DFT results

We ran a mean-field microkinetic model on rev-vdW-DF2 (worse than guessing on published processes) on thermal ALD of CoSi2 on Si-terminated CoSi2(111) from Co(EtCp)2, then SiCl4, then H2 (doses: 10 Pa for 2 s then 100 Pa for 10 s then 100 Pa for 10 s, with 5 s purges) (remark: this model missed its lab check; growth from the precursor alone may be false; the model has no sink for the precursor's carbon, so any that stays limits growth; self-limited growth, off the film's composition, with solid C favoured) and found that its net Co gain per ALD cycle at a substrate temperature of 400 °C is 0.78 atoms/nm² and its net Si gain per ALD cycle at a substrate temperature of 400 °C is 0.031 atoms/nm².